Calculated properties

Within optPBE-vdW, AlRh2W (No. 139) (keeping the TaRh2Al lattice) is found to have a density of states within about 0.2 eV of the Fermi level of 0.956 states/eV per atom, a mean Fermi velocity of 2.806 10⁵ m/s, a Drude plasma energy (mean over directions) of 4.453 eV, a Drude plasma energy (in the basal plane) of 4.615 eV, a Drude plasma energy (along c) of 4.109 eV and a resistivity times mean free path, ρλ (mean over directions) of 8.440 10⁻¹⁶ Ω m².